DFT results

## luzonite-type In₀.₇₅Ga₀.₂₅As [P-43m], (210) slab, terminated by a half layer of InGa over As, from the bulk band edges
r2SCAN+rVV10 results
IP: 4.89 eV

## SrZrO₃ [Cmcm], (001) slab, terminated by Sr₂O₂ over O, from the bulk band edges
r2SCAN meta-GGA results
IP: 4.30 eV

## rock-salt MgS, (100) slab, terminated by MgS over MgS, from the bulk band edges
HSE06 hybrid DFT results
IP: 5.98 eV

## Ag2SiS3 [Cmc21], (100) surface, ending in AgS over SiS, from the bulk band edges
HSE06 hybrid DFT results
IP: 6.25 eV

## ScVPt₂Sn₂ [Pmn2₁], (001) slab, terminated by Pt over ScVSn₂, from the bulk band edges
r2SCAN meta-GGA results
IP: 4.23 eV

## NaCaBe₂(BO₃)₂F [Cc], (010) slab, terminated by Be₂O (out of Be₂B₂O₂) over F, O, O, B₂O (out of Be₂B₂O₂) and O, from the bulk band edges
r2SCAN meta-GGA results
IP: 7.08 eV

## CaMgGe [Pnma], (001) surface, ending in Ca over Ge, from the bulk band edges
r2SCAN meta-GGA results
IP: 2.41 eV

## PbAl₂O₄ [Ama2], (100) slab, terminated by a half layer of PbO over AlO, from the bulk band edges
r2SCAN meta-GGA results
IP: 7.09 eV

## Sm2Ta2O7Cl2 [C2/m], (100) surface, ending in Cl (out of OCl) over Sm, O (out of OCl) and O, from the bulk band edges
r2SCAN meta-GGA results
remark: 4f levels left out
IP: 8.11 eV

## Mg₃₀CdZnO₃₂ [P4/mmm], (100) slab, terminated by Mg₈O₈ over Mg₈O₈ and Mg₈O₈, from the bulk band edges
r2SCAN meta-GGA results
IP: 4.69 eV

## K₂PO₃F [Pnma], (101) slab, terminated by F over F, from the bulk band edges
HSE06 hybrid DFT results
IP: 7.12 eV

## NiAu₂F₈ [P2₁/c], (010) slab, terminated by F over AuF₂ (out of AuF₃), F (out of AuF₃) and Ni, from the bulk band edges
r2SCAN+U results
IP: 9.27 eV

## SrAlB₃O₇ [Cmme], (010) slab, terminated by B over O, from the bulk band edges
HSE06 hybrid DFT results
IP: 9.40 eV

## Cu(O₂)F₃ [P2/m], (001) slab, terminated by O over O, from the bulk band edges
HSE06 hybrid DFT results
IP: 8.27 eV

## BiInS₃ [Pnma], (001) slab, terminated by S over Bi, from the bulk band edges
r2SCAN+rVV10 results
IP: 6.20 eV

## SrGaAlTe₄ [P4/nbm], (100) slab, terminated by 2 Te over SrGaAl, from the bulk band edges
HSE06 hybrid DFT results
IP: 5.86 eV

## Sr₂Cu₃O₄Br₂ [I4/mmm], (001) slab, terminated by a half layer of Br over Sr, from the bulk band edges
HSE06 hybrid DFT results
IP: 6.44 eV

## CuZn₂(AsO₄)₂ [P-1], (011) slab, terminated by Zn over O, from the bulk band edges
HSE06 hybrid DFT results
IP: 8.11 eV

## Sr₇Zr(BO₃)₆ [R-3], (10-11) slab, terminated by BO over O, from the bulk band edges
r2SCAN meta-GGA results
IP: 6.50 eV

## ordered Ba₀.₅Sr₀.₅MnO₃ [P6₃/mmc], (10-11) slab, terminated by BaO₂ (out of BaO₃) over Sr, from the bulk band edges
HSE06 hybrid DFT results
IP: 5.44 eV

## Sr2WO5 [C2/c], (11-2) surface, ending in O over 2 O, 2 O and 2 Sr, from the bulk band edges
HSE06 hybrid DFT results
IP: 6.84 eV

## Sn₂Nb₂O₇ [C2/m], (010) slab, terminated by Sn over 2 O, from the bulk band edges
r2SCAN meta-GGA results
IP: 5.30 eV

## ordered BaTe₀.₅Se₂.₅ [Cm], (001) slab, terminated by BaSe₂ over Te, from the bulk band edges
HSE06 hybrid DFT results
IP: 4.65 eV

## Cu₃TaTe₄ [P-43m], (111) slab, terminated by Ta over Te, from the bulk band edges
r2SCAN+rVV10 results
IP: 4.20 eV

## CsTaB2O6 [Pmn21], (110) surface, ending in O (out of BO2) over BO (out of BO2) and 2 O, from the bulk band edges
HSE06 hybrid DFT results
IP: 6.81 eV

## ZrGeO4 [I41/a], (001) surface, ending in 2 O over ZrGe, from the bulk band edges
HSE06 hybrid DFT results
IP: 8.75 eV

## AgPS [Pnma], (100) slab, terminated by S over Ag, from the bulk band edges
HSE06 hybrid DFT results
IP: 4.96 eV

## blödite-type Na₂Ni(SO₄)₂·4H₂O, (010) slab, terminated by O over O, S (out of SO), OH, O (out of SO), H, OH and Na, from the bulk band edges
r2SCAN+U results
IP: 9.20 eV

## ordered Sr₀.₅Ca₀.₅SnO₃ [Pmn2₁], (110) slab, terminated by Sr (out of SrO) over O, O (out of SrO) and O, from the bulk band edges
HSE06 hybrid DFT results
IP: 7.28 eV

## NaNiF₃ [Pnma], (010) slab, terminated by NaF over F, from the bulk band edges
HSE06 hybrid DFT results
IP: 7.26 eV

## BaZnAsF [P4/nmm], (101) slab, terminated by Ba over ZnF, from the bulk band edges
r2SCAN meta-GGA results
IP: 2.44 eV

## Hf7ZrO16 [I-4m2], (001) surface, ending in 4 O over 4 Hf, from the bulk band edges
r2SCAN meta-GGA results
IP: 8.34 eV